At the r²SCAN+rVV10 level, hafnium zirconium scandium oxynitride glass (Zr/(Hf+Zr+Sc) = 0.41, Sc/(Hf+Zr+Sc) = 0.11, N/(N+O) = 0.15) (remark: a learned potential made the glass) shows a density (d) of 7.355 g/cm^3, a Young modulus of 151 GPa, an average cation coordination number of 6.20, an average bond length of 2.124 angstrom and a formation energy per atom of -3.37 eV atom⁻¹.
According to r²SCAN with HSE06's shift, hafnium silicon lanthanum oxynitride glass (Si/(Hf+Si+La) = 0.4, La/(Hf+Si+La) = 0.17, N/(N+O) = 0.18) (remark: a learned potential made the glass) has a theoretical Tauc-plot optical bandgap of 4.76 eV and a refractive index at 633 nm of 1.973.
According to DFT (r2SCAN), non-crystalline Si–Al–Ti–B–O (25.7 at.% Si, 3.4 at.% Al, 3.1 at.% Ti, 2.1 at.% B and 65.8 at.% O) (remark: a learned potential made the glass) has a static k value of 4.54.
According to hybrid DFT (HSE06), amorphous As27Ge6Ga5Te62 (remark: a learned potential made the glass) has a theoretical band gap E$_{g}$ excluding band-tail states of 1.32 eV.
At the r²SCAN with HSE06's shift level, SiN glass (atomic ratio Si:N = 50:50, ρ = 2.738 g/cm³) (remark: a learned potential made the glass; this method failed a lab check: refractive index) shows a refractive index at 633 nm of 2.425.
According to DFT (r2SCAN), Si$_{0.57}$N$_{0.2}$O$_{0.07}$H$_{0.16}$ glass (ρ = 2.303 g/cm³) (remark: a learned potential made the glass) has a static k value of 10.7.
According to r²SCAN with HSE06's shift, Si$_{0.68}$Li$_{0.16}$P$_{0.16}$O$_{1.84}$ glass (remark: a learned potential made the glass) has a theoretical Tauc-plot optical bandgap of 7.50 eV and a refractive index at 633 nm of 1.461.
According to r²SCAN with HSE06's shift, Bi$_{0.25}$Hf$_{0.06}$Si$_{0.05}$Te$_{0.64}$O$_{1.88}$ glass (remark: a learned potential made the glass) has a theoretical Tauc-plot optical bandgap of 3.55 eV and a refractive index at 633 nm of 2.183.
At the r²SCAN+rVV10 level, hafnium lanthanum silicon oxynitride glass (La/(Hf+La+Si) = 0.27, Si/(Hf+La+Si) = 0.17, N/(N+O) = 0.34) (remark: a learned potential made the glass) shows a density (d) of 7.749 g/cm^3, a Young modulus of 124 GPa, an average cation coordination number of 5.90, an average bond length of 2.207 angstrom and a formation energy per atom of -2.92 eV atom⁻¹.
At the r²SCAN+rVV10 level, Ge$_{0.06}$Si$_{0.36}$Sb$_{0.06}$Te$_{0.52}$ glass (remark: a learned potential made the glass) shows a density (d) of 4.483 g/cm^3, a Young modulus of 24.4 GPa, a mean coordination number ⟨r⟩ of 2.90, an average bond length of 2.553 angstrom and a formation energy per atom of 0.0522 eV atom⁻¹.
According to r²SCAN+rVV10, Ge$_{0.28}$Si$_{0.1}$As$_{0.1}$Se$_{0.52}$ glass (remark: a learned potential made the glass) has a density (d) of 4.234 g/cm^3, a Young modulus of 23.3 GPa, a mean coordination number ⟨r⟩ of 2.85, an average bond length of 2.412 angstrom and a formation energy per atom of -0.186 eV atom⁻¹.
At the DFT (r2SCAN) level, amorphous In73Si18Ga9 oxide (remark: a learned potential made the glass) shows a static k value of 14.1.
According to DFT (r2SCAN), glassy Co$_{0.8}$Y$_{0.13}$W$_{0.07}$ (remark: a learned potential made the glass) has a density (d) of 8.788 g/cm^3, a mean coordination number ⟨r⟩ of 12.2, an average bond length of 2.663 angstrom and a formation energy per atom of 0.0989 eV atom⁻¹.
According to r²SCAN with HSE06's shift, Ge–Te glass (10 at.% Ge and 90 at.% Te) (remark: a learned potential made the glass; this method failed a lab check: Tauc gap, between like materials) has a theoretical Tauc-plot optical bandgap of 0.588 eV.
At the r²SCAN with HSE06's shift level, Ge$_{0.22}$As$_{0.09}$Se$_{0.62}$S$_{0.07}$ glass (remark: a learned potential made the glass; this method failed a lab check: Tauc gap, between like materials) shows a theoretical Tauc-plot optical bandgap of 1.80 eV.
At the r²SCAN+rVV10 level, amorphous In63Sn37 oxide (remark: a learned potential made the glass) shows a density (d) of 6.773 g/cm^3, a Young modulus of 119 GPa, an average cation coordination number of 5.71, an average bond length of 2.123 angstrom and a formation energy per atom of -1.78 eV atom⁻¹.
At the DFT (r2SCAN) level, glassy Fe$_{0.74}$Ga$_{0.05}$P$_{0.21}$ (remark: a learned potential made the glass) shows a density (d) of 7.124 g/cm^3, a mean coordination number ⟨r⟩ of 12.1, an average bond length of 2.571 angstrom and a formation energy per atom of -0.127 eV atom⁻¹.
At the r²SCAN with HSE06's shift level, Zr$_{0.36}$La$_{0.28}$Y$_{0.19}$Hf$_{0.17}$O$_{1.77}$ glass (remark: a learned potential made the glass) shows a theoretical Tauc-plot optical bandgap of 5.28 eV and a refractive index at 633 nm of 2.090.
At the r²SCAN+D3 level, As$_{0.19}$Te$_{0.624}$S$_{0.186}$ glass (remark: a learned potential made the glass) shows a theoretical band gap E$_{g}$ excluding band-tail states of 1.05 eV.
According to r²SCAN+rVV10, Al$_{0.54}$Mg$_{0.24}$Si$_{0.17}$B$_{0.05}$O$_{1.47}$ glass (remark: a learned potential made the glass) has a density (d) of 2.924 g/cm^3, a Young modulus of 125 GPa, an average cation coordination number of 4.47, an average bond length of 1.823 angstrom and a formation energy per atom of -3.09 eV atom⁻¹.
According to a learned potential, Si$_{0.35}$Al$_{0.3}$Y$_{0.18}$Ta$_{0.17}$O$_{1.85}$ glass has a mass per unit volume of 3.975 g/cm^3, a number density n of 72.28 atoms/nm³ and an average cation coordination number of 4.802.
According to r²SCAN+rVV10, amorphous Al55Si30La15 oxynitride with 26% N (remark: a learned potential made the glass) has a density (d) of 3.649 g/cm^3, a Young modulus of 117 GPa, an average cation coordination number of 4.56, an average bond length of 1.952 angstrom and a formation energy per atom of -2.69 eV atom⁻¹.
According to DFT (r2SCAN), amorphous Al37B37Si26 oxide (remark: a learned potential made the glass) has a static k value of 5.12.
At the r²SCAN with HSE06's shift level, Si$_{0.85}$Al$_{0.15}$O$_{1.93}$ glass (remark: a learned potential made the glass) shows a theoretical Tauc-plot optical bandgap of 7.25 eV and a refractive index at 633 nm of 1.486.